According to DFT (r2SCAN), CaNi3AgB (P6/mmm) (remark: metallic, and in good metals electrons carry most of the heat) has a carrier thermal conductivity at 300 K according to the Wiedemann–Franz law of 63 W/(m K), a K/μ of 2.23, a P-wave velocity V_P of 5.42 km s⁻¹, a transverse acoustic velocity of 2.87 km s⁻¹, an average elastic wave velocity v_m of 3.21 km s⁻¹, a Debye temperature of 401 K and a minimum lattice thermal conductivity κ_min of 1.1 W/(m K). At the DFT (r2SCAN) level, hexagonal Al₃Dy (P6₃/mmc, No. 194) (remark: metallic, and in good metals electrons carry most of the heat) shows a carrier thermal conductivity at 300 K according to the Wiedemann–Franz law of 57 W/(m K), a K/μ of 1.19, a P-wave velocity V_P of 5.70 km s⁻¹, a transverse acoustic velocity of 3.59 km s⁻¹, an average elastic wave velocity v_m of 3.95 km s⁻¹, a Debye temperature of 440 K and a minimum lattice thermal conductivity κ_min of 1.0 W/(m K).